DFT results

When the recoil ejection of TiF from the surface of initially bare TiN(100), then modified (added F: 5.6 per nm²) (kick along the outward normal to the group TiF as a whole, which has 5 Ti-N bonds to the surface and whose Ti lies 1.79 Å below the highest atom, 0.71 nm² cell at 0 K) is calculated with DFT-r2SCAN, the mean length of its Ti-N bonds to the surface (before the kick) is 2.17 Å, the Ti-F bond length within the group (before the kick) is 1.79 Å, the total Bader charge of the group before recoil is 1.40 e, the Bader partial charge on the recoil titanium atom before it is kicked is 2.03 e and the average QTAIM charge of the N atoms directly bonded to it before the impulse is -1.68 e.